We ran r2SCAN+rVV10 on rhombohedral CrCl<sub>3</sub>(0001) grown on rhombohedral NiCl<sub>2</sub>(0001) and found that its W<sub>sep</sub> is 0.236 J m-2, its smallest cross-interface atomic separation is 3.63 Å and its interfacial dipole is 0.0132 eV.